DFT results

Formula  Space group  Theory  Result
Cs3NaPd2C4  Cm  DFT-HSE06  calculated minimum direct band gap 2.22 eV; calculated band gap with SOC 2.13 eV
MoB2S4  P-6m2  MPB, on r²SCAN+rVV10 with the gap of HSE06  minimum pitch between two waveguides at 1310 nm 970 nm